Calculated properties

Task: estimate the r²SCAN ΔSCF on r²SCAN+rVV10 geometries result for a surface Zn atom (bonded to 4 O; 1.1 Å below the adsorbate-free surface's top heavy atom) beside intact adsorbed WF6 on amorphous InGaZnO4 surface at a coverage of 6.9 OH per nm² (coverage = 0.86/nm2) (remark: its lab check passed, but had no case like this; one small patch, and a learned potential made the glass; the surface is metastable, as it has a lower form; its calibration, in a metal, may not carry over; a bond of the surface opens).
Answer: zinc 2p3/2 ionisation energy referred to the adsorbate-free surface's vacuum level after calibration against a single measured line 1026.93 eV